First-principles data

[HSE06] silicon (Si), Sb–C defect pair (Sb(Si)–C(Si)), charge 0, spin 1/2, about C3v symmetry, nucleus: Si with 4 Si at 2.35 to 2.37 Å, 5.63 Å from the atom with the most spin, mean of 3 alike (remark: the isotropic part lacks core polarization): isotropic hyperfine constant a(²⁹Si) = -20.4 MHz, anisotropic ²⁹Si hyperfine constant b (A∥ = a + 2b) = -0.86 MHz
[HSE06 + transition-state theory with r²SCAN prefactors] V_O in a-In-Ga-O (In:Ga = 3:1), mean over sites (remark: a learned potential made the glass; not checked against measurements): log10 of the vacancy hop rate (s⁻¹), lowest-barrier hop, charge state +2, 100 °C = 6.2, log10 of the vacancy hop rate (s⁻¹), lowest-barrier hop, charge state +2, 250 °C = 8.1, log10 of the vacancy hop rate (s⁻¹), lowest-barrier hop, charge state +2, 400 °C = 9.2
[r²SCAN with a full core hole] In2O3 (amorphous), O atom (neighbours In at 2.05 Å (which has 6 O), In at 2.11 Å (6 O), In at 2.20 Å (6 O), In at 2.23 Å (6 O)), defect-free, quenched sample 4, 1 eV broadening, energy scale calibrated to ZnO's measured peak (remark: not checked against measurements; a learned potential made the glass): oxygen K-edge photoabsorption cross section at peak 1 of 2 = 1.04 Mb, peak absorption cross section at the oxygen K edge (2nd peak out of 2) = 0.98 Mb
[ωB97X-D3(BJ)] transition state of the gas-phase reaction CoCp2 + SiH(NH2)3 → CoHCp + Si(NH2)3(cyclo[CHCHCHCHCH]), quartet path; second reactant: a molecular model of a hydride on nitride; surface modeled: silicon nitride (remark: another of the model's groups binds in the highest saddle, which may lie too low): length of the breaking Co–C bond = 2.46 angstrom, breaking-bond Co-C MBO = 0.43, length of the breaking Si–H bond = 1.64 angstrom, breaking-bond Si-H MBO = 0.56, interatomic distance R(Co-H) of the incipient bond = 1.73 angstrom, MBO(Co···H) for the bond being formed = 0.41
[HSE06 ΔSCF on r²SCAN+rVV10 geometries] OH-terminated amorphous InGaZnO4 (6.9 OH nm⁻²), surface Ga atom (bonded to 4 O, and to N of the adsorbate; 0.9 Å below the adsorbate-free surface's top heavy atom; one of 2 alike) beside intact adsorbed Sn(NMe2)4, coverage 0.86 per nm² (remark: its lab check passed, but had no case like this; one small patch, and a learned potential made the glass; the surface is metastable, as it has a lower form; its calibration, in a metal, may not carry over; at best metastable, as a reacted form is lower): Ga 2p3/2 core ionization energy (relative to the vacuum level of the surface with no adsorbate, calibrated using one experimental peak) = 1122.18 eV
[LDA] Hf0.5Zr0.5O2:Er (Pca2₁, 6.25% cation-site substitution, 1.56% of O sites vacant for charge balance), (001) film at -2% biaxial strain, one quasi-random Hf15Zr15Er2O63 cell, single domain, axis 1 the long one and 3 along the polarization as counted from fluorite (remark: not checked against measurements): piezoelectric constant e33 = -1.01 C/m2, piezoelectric constant e31 = -0.29 C/m2, piezoelectric constant e32 = -1.63 C/m2, piezoelectric constant e15 = 0.08 C/m2, piezoelectric constant e24 = 0.87 C/m2
[PBE0-D3(BJ)//ωB97X-D3(BJ)] intermediate in the gas-phase ligand-exchange reaction ZnCl2 + AlI3 → ZnClI + AlClI2, singlet, with both the old and the new bonds (remark: not checked against measurements): H_rel (298 K, separated reactants as zero) = -130.1 kJ mol⁻¹
[LAK on r²SCAN geometries] amorphous In-Ga-Zn-O (In:Ga:Zn = 10:1:1), O atom (bonded to 4 In at 2.10 to 2.58 Å), defect-free, quenched sample 2 (remark: such values missed their lab check; a learned potential made the glass): C_Q (e²qQ/h) of ¹⁷O = -2.77 MHz
[B2GP-PLYP-D3(BJ)//ωB97X-D3(BJ)] gaseous CoH(CO)2, name: dicarbonylhydridocobalt (remark: the singlet is spin-contaminated, so the true gap may differ much): ΔE(triplet → singlet) excluding zero-point energy = 0.43 eV
[PBE0-D3(BJ)//ωB97X-D3(BJ)] the gas-phase dissociative ionization e⁻ + SiCl2(OtBu) → SiCl2 + OtBu⁺ (rearranged) + 2 e⁻ (remark: not checked against measurements): 0 K thermochemical threshold energy = 9.03 eV
[scalar-relativistic r²SCAN] free pair of neutral chlorine and scandium atoms, lowest electronic state found, the interaction energy over the bare nuclei's repulsion (remark: not checked against measurements): screening function Φ(R = 1 Å) = 0.0152, screening function Φ(R = 1.1 Å) = 0.0111, screening function Φ(R = 1.2 Å) = 0.00818, screening function Φ(R = 1.3 Å) = 0.00561, screening function Φ(R = 1.4 Å) = 0.00363, screening function Φ(R = 1.5 Å) = 0.00208
[rev-vdW-DF2] bare anatase TiO2(101), ordered monolayer of the carboxylic acid C5H10O2 (R-COOH → RCOO* + H*, R = butyl, H* on a surface anion), 2.58 molecules per nm², 1 per cell (remark: this kind of calculation missed its lab check; such changes were mostly too negative): work function shift ΔΦ on coating (vacuum-level step, excluding band bending) = -1.31 eV
[r²SCAN on r²SCAN+rVV10 geometries] dried amorphous SiO2, with strained, exposed Si and 1.4 free OH per nm², N atom (in C9H17N2Zr; bonded to 2 C and Zr; N-C 1.44 to 1.46 Å, N-Zr 2.05 Å) of reacted ZrCp(NMe2)3 (split into C9H17N2Zr (on O) and C2H6N (on Si)), coverage 0.69 per nm² (remark: one small patch, and a learned potential made the glass; the surface is metastable, as it has a lower form; other products may be lower): ground-state Bader charge of N = -1.28 e, Bader charge on core-ionised N, counting the hole's positive charge = -1.21 e, screening electrons gained by the adsorbate with the core hole (Bader count, which overstates charge transfer) = 0.11
[ωB97M-V//ωB97X-D3(BJ)] the gas-phase dissociative ionization e⁻ + ZnCl(O2CH) → Zn(O2CH)⁺ + Cl + 2 e⁻ (remark: not checked against measurements): 0 K thermochemical threshold energy = 12.66 eV
[ωB97M-V//ωB97X-D3(BJ)] loss of OH from CF3OH to give CF3 in the gas phase, parent molecule: trifluoromethanol (remark: not checked against measurements): dissociation energy at 0 K = 4.91 eV
[a collision-limit estimate on r²SCAN-D4//PBE0-D3(BJ)] gas-phase reaction AlH2(OH) → AlH2 + OH (remark: not checked against measurements): log₁₀ of the upper-bound high-pressure-limit rate coefficient in s⁻¹ at 200 °C = -40.1, log₁₀ of the upper-bound high-pressure-limit rate coefficient in s⁻¹ at 300 °C = -30.1, log₁₀ of the upper-bound high-pressure-limit rate coefficient in s⁻¹ at 400 °C = -23.0